- Ba3In2O6 in I4/mmm, #139, biaxial ε∥ = +1%, (110) plane: DFT (r2SCAN) lowest optical phonon frequency at Γ (imaginary shown as negative) 56.05 cm-1, average ε∞ 4.233, orientationally averaged refractive index in the long-wavelength limit 2.057
- Hf2Zr4BC3 in C2, #5: DFT-PBEsol (remark: doubtful: it relaxed to a cell whose proportions differ from the given one's by over 8%) cell volume per atom 15 A^3/atom
- HgPb3Se3Te in R3m, #160, 4 GPa: PET-OMAD-S (machine-learned potential) (remark: without LO-TO splitting) highest phonon wavenumber at q = 0 (without LO–TO splitting) 156 cm-1
- HfNbMo3 in R3m, #160: rev-vdW-DF2 density of states within about 0.2 eV of the Fermi energy 0.656 states/eV per atom
- AgBC4N4 in P-43m, #215, uniaxial ε_[111] = +2.25%, ε⊥ = 0: hybrid DFT (HSE06) calculated min. direct gap 6.140 eV
- Zr6PdSb in Pm-3, on the lattice of Ti6PdSb: r²SCAN-L calculated band gap 0.0 eV
- AgYZn4 in P6/mmm, #191: DFT-PBEsol (remark: without LO-TO splitting) highest phonon wavenumber at q = 0 (without LO–TO splitting) 204 cm-1
- Sr2Au in Pnnm, #58, biaxial ε∥ = +2.4%, (010) plane: DFT (r2SCAN) cell volume per atom 43 A^3/atom
- K3Al2GaSb3H3 in Cm, #8: MACE-MPA-0+D3(BJ) (machine-learned potential) cell volume per atom 25 A^3/atom
- Pb3Nb2O8 in R-3m, #166: evGW0@r²SCAN calculated band gap 4.0 eV; vs observed: Pb3Nb2O8 (phase not stated): band gap = 2.72 eV
- ordered K0.5Li1.5O in Pn-3m, #224: hybrid DFT (HSE06) calculated band gap 4.0 eV
- CdZn2S3 in I-4m2, #119, biaxial ε∥ = -1.5%, (001) plane: evGW0@r²SCAN calculated band gap 3.0 eV
- ordered PbGe0.25Sn0.75 in Amm2, #38: MACE-MPA-0 (machine-learned potential) B0 30 GPa
- ordered AlAs0.2Sb0.8 in Cm, #8: DFT (r2SCAN) electron effective mass m* 0.33 m_e
- Ir3Ru in Pm-3m, #221: DFT (r2SCAN) cell volume per atom 14 A^3/atom
- Y2CoGa3 in Cm: DFT-PBEsol (remark: without LO-TO splitting) highest phonon wavenumber at q = 0 (without LO–TO splitting) 229 cm-1